{"compound": "Sr2H3I", "space_group": "P-3m1", "system": "(10-11) surface", "method": "r2SCAN+rVV10", "surface energy [J/m2]": 0.47}
{"compound": "silver indium gallium sulfide (Ag₂InGaS₄)", "space_group": "I4̄, tetragonal", "system": "(102) surface", "method": "r2SCAN+rVV10", "surface energy [J/m2]": 0.63}